Calculated properties

| crystal | symmetry | case | theory | remark | result | measured |
|---|---|---|---|---|---|---|
| (101)-oriented Sc4NbCo5 surface | P4/mmm | 12.1 Å thick film | r2SCAN+rVV10 | - | near-Fermi-level density of states (DOS, window half-width ≈ 0.2 eV) 0.513 states/eV per atom; spin polarisation near the Fermi level 33.98 %; highest spin magnetic moment among all atomic sites 1.974 μB | - |
| (10-11)-oriented Ta2Nb2C3 surface | R-3m | 10.7 Å thick film | HISS | doubtful: the cells may differ in a second way, such as a distortion that only some of them made, so their differences needn't come from the stated change | near-Fermi-level density of states (DOS, window half-width ≈ 0.2 eV) 0.260 states/eV per atom | - |
| (110)-oriented ScHf4Rh5 surface | P4/mmm | 4.6 Å thick film | HISS | - | near-Fermi-level density of states (DOS, window half-width ≈ 0.2 eV) 0.504 states/eV per atom | - |
| (110)-oriented Ca2PdAu surface | Fm-3m | 12.5 Å thick film | HISS+SOC | doubtful | near-Fermi-level density of states (DOS, window half-width ≈ 0.2 eV) 0.398 states/eV per atom | - |
| Pd3AgTe | P21/m | - | HISS | - | near-Fermi-level density of states (DOS, window half-width ≈ 0.2 eV) 0.250 states/eV per atom | - |
| Ru2AlSi | P4/mmm | (110) surface, 8.3 Å film | r²SCAN | doubtful | near-Fermi-level density of states (DOS, window half-width ≈ 0.2 eV) 0.537 states/eV per atom | - |
| (010)-oriented Mn2TiS4 surface | C2/m | 8.2 Å thick film | BEEF-vdW | - | near-Fermi-level density of states (DOS, window half-width ≈ 0.2 eV) 0.592 states/eV per atom; spin polarisation near the Fermi level 2.92 %; highest spin magnetic moment among all atomic sites 3.373 μB | - |
| MnTe2 (manganese ditelluride) | P-3m1 | - | HSE | - | near-Fermi-level density of states (DOS, window half-width ≈ 0.2 eV) 0.340 states/eV per atom; spin polarisation near the Fermi level 68.96 %; highest spin magnetic moment among all atomic sites 4.107 μB | MnTe2 (pyrite, Pa-3): ordered moment = 5 μB (for Mn) |
| (10-10)-oriented Sc3RuCo2Sn3 surface | P-62m | 12.8 Å thick film | GGA-PBEsol | - | near-Fermi-level density of states (DOS, window half-width ≈ 0.2 eV) 0.702 states/eV per atom; spin polarisation near the Fermi level 0.75 %; highest spin magnetic moment among all atomic sites 0.228 μB | - |
| Pd5Au7 | C2/m | (100) surface, 12.8 Å film | r2SCAN+SOC | - | near-Fermi-level density of states (DOS, window half-width ≈ 0.2 eV) 0.530 states/eV per atom | - |
| (100)-oriented CrRh2Co surface | I4/mmm | 7.4 Å thick film | r²SCAN | - | near-Fermi-level density of states (DOS, window half-width ≈ 0.2 eV) 1.134 states/eV per atom; spin polarisation near the Fermi level 20.35 %; highest spin magnetic moment among all atomic sites 3.415 μB | - |
| Zr2SSeTe2 | Pm | isolated sheet, N = 4 layers | r2SCAN+D3(BJ) | - | near-Fermi-level density of states (DOS, window half-width ≈ 0.2 eV) 0.113 states/eV per atom | - |
| TiTa | P4/mmm | - | WC | - | near-Fermi-level density of states (DOS, window half-width ≈ 0.2 eV) 1.767 states/eV per atom | - |
| (100)-oriented TiRh5Zn2 surface | I4/mmm | 7.8 Å thick film | GGA-PBEsol | - | near-Fermi-level density of states (DOS, window half-width ≈ 0.2 eV) 0.809 states/eV per atom | - |
| Pd2ZnIn | Fm-3m | - | GGA-PBEsol | - | near-Fermi-level density of states (DOS, window half-width ≈ 0.2 eV) 0.368 states/eV per atom; mean carrier speed at the Fermi energy 9.653 10⁵ m/s | - |
| YCu3P2 | P-3m1 | - | LDA | - | near-Fermi-level density of states (DOS, window half-width ≈ 0.2 eV) 0.086 states/eV per atom | - |
| Sc4Co2Au | - | (0001) film, about 14 Å thick (on the ordered crystal's own axes), with Y for the outermost Sc | GGA-PBEsol | - | near-Fermi-level density of states (DOS, window half-width ≈ 0.2 eV) 0.661 states/eV per atom | - |
| Ta3Mo4 | - | (001) film, about 11 Å thick ({100} on the underlying cubic axes), with W for the outermost Mo | HSE | - | near-Fermi-level density of states (DOS, window half-width ≈ 0.2 eV) 0.953 states/eV per atom | - |
| (110)-oriented Sc5ZrAu4 surface | P4/mmm | 7.0 Å thick film | r²SCAN | - | near-Fermi-level density of states (DOS, window half-width ≈ 0.2 eV) 0.988 states/eV per atom | - |
| La2Mo2C3 | C2/m | - | BEEF-vdW | - | near-Fermi-level density of states (DOS, window half-width ≈ 0.2 eV) 0.439 states/eV per atom | - |
| Hf3IrAl3Si2 | P-62m | (10-10) surface, 11.3 Å film | GGA-PBEsol | - | near-Fermi-level density of states (DOS, window half-width ≈ 0.2 eV) 0.566 states/eV per atom | - |
| (001)-oriented Ti2Al surface | Pnma | 12.6 Å thick film | MS-B86bl | - | near-Fermi-level density of states (DOS, window half-width ≈ 0.2 eV) 0.873 states/eV per atom | - |
| Hf2Ta3 | - | (001) film, about 9 Å thick ({433} on the underlying cubic axes), with Zr for the outermost Hf | vdW-DF2 | - | near-Fermi-level density of states (DOS, window half-width ≈ 0.2 eV) 1.176 states/eV per atom | - |
| ScMnGe | P4/nmm | - | r²SCAN | - | near-Fermi-level density of states (DOS, window half-width ≈ 0.2 eV) 0.502 states/eV per atom; spin polarisation near the Fermi level 5.00 %; highest spin magnetic moment among all atomic sites 2.610 μB | - |